Simulation summary

Within rVV10, rhombohedral YInSe$_2$ (R3m, no. 160) is found to have a formation enthalpy of -1.3 eV per atom.

Within r2SCAN, monoclinic RbKAuP (P2$_1$/m, no. 11) is found to have a formation enthalpy of -0.6 eV per atom.